crystal  symmetry  functional  remark  result
NiCrSe2  P-31m, #162  r2SCAN meta-GGA  not the ground state; doubtful  elastic stiffness coefficient c44 -63.40 GPa; max. atomic spin moment m_s 3.600 μ_B
YLi3As2  P-3m1, #164  DFT (PBEsol)  -  elastic stiffness coefficient c44 50.32 GPa; Poisson's ratio (Voigt–Reuss–Hill average) 0.172; longitudinal sound velocity v_l (polycrystalline) 5.408 km s⁻¹; transverse wave speed c_T in a polycrystalline solid 3.404 km s⁻¹; Θ_D (elastic) 433.9 K
Na2K3RbP2  P3m1, #156  MACE-MPA-0 (machine-learned potential)  -  elastic stiffness coefficient c44 11.27 GPa; Poisson's ratio (Voigt–Reuss–Hill average) 0.226; longitudinal sound velocity v_l (polycrystalline) 3.843 km s⁻¹; transverse wave speed c_T in a polycrystalline solid 2.287 km s⁻¹; Θ_D (elastic) 239.3 K
CdMnP  P4/nmm  MACE-MPA-0 (machine-learned potential)  doubtful: it relaxed to a cell whose proportions differ from the given one's by over 8%  elastic stiffness coefficient c44 9.00 GPa; Poisson's ratio (Voigt–Reuss–Hill average) 0.390; longitudinal sound velocity v_l (polycrystalline) 3.730 km s⁻¹; transverse wave speed c_T in a polycrystalline solid 1.583 km s⁻¹; Θ_D (elastic) 213.1 K
Ag2RhTi  I4/mmm, #139  MACE-MPA-0 (machine-learned potential)  -  elastic stiffness coefficient c44 63.04 GPa; Poisson's ratio (Voigt–Reuss–Hill average) 0.347
W2SiP  P4mm, #99  PET-OMat-S (machine-learned potential)  -  elastic stiffness coefficient c44 155.4 GPa; Poisson's ratio (Voigt–Reuss–Hill average) 0.228; longitudinal sound velocity v_l (polycrystalline) 5.872 km s⁻¹; transverse wave speed c_T in a polycrystalline solid 3.484 km s⁻¹; Θ_D (elastic) 475.4 K
PdAuCa2  P4/mmm, #123  PET-OMAD-S (machine-learned potential)  -  elastic stiffness coefficient c44 29.37 GPa; Poisson's ratio (Voigt–Reuss–Hill average) 0.316; longitudinal sound velocity v_l (polycrystalline) 3.508 km s⁻¹; transverse wave speed c_T in a polycrystalline solid 1.819 km s⁻¹; Θ_D (elastic) 216.9 K
HgBiAs  R3m  PET-OMat-S (machine-learned potential)  doubtful: it relaxed to a cell whose proportions differ from the given one's by over 8%  elastic stiffness coefficient c44 4.94 GPa; Poisson's ratio (Voigt–Reuss–Hill average) 0.330; longitudinal sound velocity v_l (polycrystalline) 1.831 km s⁻¹; transverse wave speed c_T in a polycrystalline solid 0.923 km s⁻¹; Θ_D (elastic) 96.82 K